At the rev-vdW-DF2 level, an ordered monolayer of the carboxylic acid C5H10O2 (R-COOH → RCOO* + ½ H2, R = butyl) on bare tetragonal W2N(001), of the β-Mo2N type (5.46 molecules per nm², 1 per cell) (remark: this kind of calculation missed its lab check; such tilts were far too large) shows a tilt of the tails from the surface normal of 28 degrees.

According to rev-vdW-DF2, an ordered monolayer of the phosphonic acid C6H2F5O3P (R-PO(OH)2 → RPO3H* + ½ H2, R = pentafluorophenyl) on bare Au(111) (2.75 molecules per nm², 1 per cell) (remark: this kind of calculation missed its lab check; such tilts were far too large; without the herringbone reconstruction) has a tilt of the tails from the surface normal of 21 degrees.

According to rev-vdW-DF2, an ordered monolayer of the alcohol C10H5F17O (R-OH → RO* + ½ H2, R = 1H,1H,2H,2H-perfluorodecyl) on pristine Pt(111) (surface density 3.75 molecules per nm², 1 in each cell) (remark: this kind of calculation missed its lab check; such tilts were far too large) has a tilt of the tails from the surface normal of 28 degrees.

At the rev-vdW-DF2 level, an ordered monolayer of the sulfonic acid C4H10O3S (R-SO3H → RSO3* + ½ H2, R = butyl) on pristine Rh(111) (surface density 3.22 molecules per nm², 1 in each cell) (remark: this kind of calculation missed its lab check; such tilts were far too large) shows a tilt of the tails from the surface normal of 76 degrees.